DFT results

We ran MACE-MPA-0 (machine-learned potential) on a NbTaC2(110) slab (P4/mmm) (8.9 Å film) and found that its surface energy is 1.74 J/m².

When a CdSbS2Br(010) slab (C2/m) (7.8 Å film) is calculated with WC (remark: doubtful: it includes the strain energy of another functional's geometry), the surface energy is 0.35 J/m².

When a (11-20)-oriented surface of InN (indium mononitride) (3.6 Å film) is calculated with PET-OMAD-S+D3(BJ) (machine-learned potential), the surface energy is 1.55 J/m².

When a (10-10)-oriented surface of HfN (hafnium(III) nitride) (P63/mmc) (10.8 Å film) is calculated with DFT (PBE) (remark: doubtful: it includes the strain energy of another functional's geometry), the surface energy is 2.08 J/m².

When a (001)-oriented surface of argutite (germanium(IV) oxide) (7.2 Å film) is calculated with rSCAN (remark: doubtful: it includes the strain energy of another functional's geometry), the surface energy is 2.49 J/m².

We ran WC on a pseudobrookite-type magnesium dititanate(001) slab (10.0 Å film) (remark: doubtful: it includes the strain energy of another functional's geometry) and found that its surface energy is 1.36 J/m².

We ran DFT (PBEsol) on a (001)-oriented surface of HfGeO4 (hafnium germanate) (I41/a) (10.6 Å film) (remark: doubtful: it includes the strain energy of another functional's geometry) and found that its surface energy is 1.32 J/m².

We ran DFT (PBEsol) on a (110)-oriented surface of LiInO2 (lithium indate) (I41/amd) (9.2 Å film) and found that its surface energy is 1.47 J/m².

We ran PET-OMat-S (machine-learned potential) on a HfNbN2(11-20) slab (P-3m1) (7.5 Å film) and found that its surface energy is 2.06 J/m².

We ran DFT (PBEsol) on a (110)-oriented surface of clausthalite (lead monoselenide) (19.8 Å film) (remark: doubtful: it includes the strain energy of another functional's geometry) and found that its surface energy is 0.50 J/m².

When a B20 nickel monosilicide(001) slab (P213) (6.7 Å film) is calculated with DFT (PBEsol), the surface energy is 1.12 J/m².

When the (001) surface of rutile MgF2 (P42/mnm) (4.5 Å film) is calculated with DFT-LDA, the surface energy is 1.36 J/m².

We ran PET-OMat-S (machine-learned potential) on a pyrite-type nickel diarsenide(001) slab (11.6 Å film) and found that its surface energy is 0.71 J/m².

We ran DFT (PBEsol) on a beta-tin elemental silicon(001) slab (I41/amd) (9.8 Å film) and found that its surface energy is 1.17 J/m². Experiment gives Si (Fd-3m) a surface energy of 1.24 J/m².

When a rock-salt yttrium monoantimonide(110) slab (8.7 Å film) is calculated with r2SCAN meta-GGA (remark: doubtful: it includes the strain energy of another functional's geometry), the surface energy is 1.11 J/m².

We ran SevenNet-0+D3(BJ) (machine-learned potential) on the (111) surface of cubic K2PtBr6 (Fm-3m) (18.3 Å film) and found that its surface energy is 0.18 J/m².

When a (101)-oriented surface of NiO (nickelous oxide) (P42/mmc) (4.9 Å film) is calculated with rigid-ion Morse (force field), the surface energy is 0.76 J/m².

We ran WC on the (100) surface of TiSi (Cmmm) (10.9 Å film) and found that its surface energy is 1.83 J/m².

We ran r2SCAN meta-GGA on a Zr5Te4(110) slab (I4/m) (22.8 Å film) and found that its surface energy is 0.49 J/m².

When an AlBAsSb(11-20) slab (R3m) (5.8 Å film) is calculated with r2SCAN meta-GGA (remark: doubtful: it includes the strain energy of another functional's geometry), the surface energy is 0.15 J/m².

When the (010) surface of ScNbGa2Sb2 (Amm2) (3.9 Å film) is calculated with MACE-MPA-0 (machine-learned potential), the surface energy is 0.91 J/m².

We ran DFT (PBEsol) on a baddeleyite-type titanium(IV) oxide(001) slab (P21/c) (7.4 Å film) and found that its surface energy is 0.88 J/m². Experimentally, TiO2 (rutile, P42/mnm) has a mean surface energy of 2.2 J/m² (surface enthalpy).

We ran PET-OMat-S (machine-learned potential) on a MAX-phase Ta2GaC(11-20) slab (4.6 Å film) and found that its surface energy is 2.47 J/m².

When a Ni6AuCu2Sn3(10-10) slab (P-3m1) (3.6 Å film) is calculated with MACE-MPA-0 (machine-learned potential), the surface energy is 1.26 J/m².